First-principles data

Task: estimate the r²SCAN result for Fe on Ga's site next to interstitial Be in wurtzite GaN (space group P63mc) (charge 0, Cs symmetry, local vibrational mode: the 4th highest of 4 found about its light atoms, in a phonon gap).
Answer: share of the mode's kinetic energy (on the defect's Be) 0.50, share of the mode's kinetic energy (on a Fe 2.04 Å from the defect's Be) 0.07 and angle of the motion from the c axis (for the defect's Be) 89 degrees